crystal  symmetry  case  method  strain energy [meV/atom]  σ (uniaxial, tension positive) [GPa]
AlN  F-43m  -3% uniaxial strain along [110]  optB88-vdW  10.27  -10.60